Simulation summary

Crystal, Symmetry, Case, Functional, Remark, Result
layered hexagonal MoMgN2, -, "Li-on-Mg substitution, at the chemical potential limit most favorable to the defect", r2SCAN with HSE06 band edges, "Its formation energy is below zero at every Fermi level, so either the crystal takes up this defect in bulk, or a competing phase that would limit it isn't listed", formation energy at the VBM for charge state 0 -0.38 eV; formation energy at the VBM for charge state -1 -0.36 eV
ZrxLa1−xGe (x = 0.5), Pnma, statistically disordered mixed crystal, DFT-r2SCAN, -, volume 22.9 A^3/atom
In2GeTe, I-42d, "(101) face, half a layer of Te termination above In", r2SCAN+rVV10, -, mean surface energy γ 0.71 J/m^2; mean direction-averaged surface stress (tensile positive) 0.7 N/m
cubic diamond (C), -, H in an interstitial position paired with substitutional P, DFT-HSE06, shallow levels aren't counted, lowest stable charge state 0 e
NiMn3Nb2, P63/mmc, "(10-11) face, half a layer of Nb termination above NbMn", DFT-r2SCAN, -, work function Φ 4.16 eV
BeCN2, I-42d, H in an interstitial position, r2SCAN with HSE06 band edges, -, zero-phonon line for hole capture in charge state 0 3.24 eV; E_rel (h⁺ capture at q = 0) 3.53 eV
InBiBa2Se5, Cmc21, "Sn-on-Bi substitution, at the chemical potential limit most favorable to the defect", r2SCAN+rVV10 with HSE06 band edges, -, formation energy at the VBM for charge state +1 -0.57 eV; formation energy at the VBM for charge state 0 0.37 eV; formation energy at the VBM for charge state -1 1.35 eV
Hf2TeS6, C2/m, Ni-on-Hf substitution, DFT-HSE06, -, trap level E_t − E_v (−1/0) 0.29 eV; trap depth E_c − E_t (−1/0) 1.46 eV; trap level E_t − E_v (−2/−1) 0.54 eV; trap depth E_c − E_t (−2/−1) 1.21 eV